First-principles data

LiSb₂Te₂ in Cm by r²SCAN+rVV10 => mass per unit volume 5.67 g/cm3, energy above the lowest-energy combination of other phases 49 meV/atom, E_coh 2.81 eV atom⁻¹
AlY₂N₃ in C2/c by DFT-r2SCAN => mass per unit volume 5.18 g/cm3, energy above the lowest-energy combination of other phases 141 meV/atom, E_coh 6.07 eV atom⁻¹
Y2HfS5 in Pnma by DFT-r2SCAN => mass per unit volume 5.29 g/cm3, energy above the lowest-energy combination of other phases 12 meV/atom, E_coh 5.84 eV atom⁻¹
Mg₃Sc in I4̄3m by BEEF-vdW => mass per unit volume 2.08 g/cm3, energy above the lowest-energy combination of other phases 37 meV/atom, electronic DOS g(E_F) 0.76 per eV per atom
Nb₁₄CsP₇S₁₄ in P6̄ by r²SCAN+rVV10 => mass per unit volume 4.24 g/cm3, energy above the lowest-energy combination of other phases 56 meV/atom, E_coh 5.72 eV atom⁻¹, electronic DOS g(E_F) 0.51 per eV per atom
Ga2O3 in C2/c by DFT-HSE06 => mass per unit volume 6.00 g/cm3, energy above the lowest-energy combination of other phases 34 meV/atom [measured: Ga2O3 (hexagonal): density = 6440 kg/m³, or 6.44 g/cm³]
KGd3O2NI3 in Fmmm by r²SCAN+rVV10 => mass per unit volume 5.88 g/cm3, energy above the lowest-energy combination of other phases 48 meV/atom, E_coh 5.31 eV atom⁻¹
infinite-layer FeBaO₂ by r²SCAN+U => mass per unit volume 5.93 g/cm3, energy above the lowest-energy combination of other phases 49 meV/atom
Mo₂Sn₃₀Ge₁₅Si₁₅Bi₂ in P1 by DFT-r2SCAN => mass per unit volume 5.17 g/cm3, energy above the lowest-energy combination of other phases 253 meV/atom, E_coh 3.57 eV atom⁻¹
BeB₂C₂ in P3̄m1 by DFT-r2SCAN => mass per unit volume 2.30 g/cm3, E_coh 6.24 eV atom⁻¹
CaTl₂Te₂ in R3̄m by r²SCAN+rVV10 => mass per unit volume 6.83 g/cm3, E_coh 3.31 eV atom⁻¹
Ti₂Au₂AgNaO₆ in Cmcm by DFT-r2SCAN => mass per unit volume 7.70 g/cm3, energy above the lowest-energy combination of other phases 14 meV/atom, E_coh 5.08 eV atom⁻¹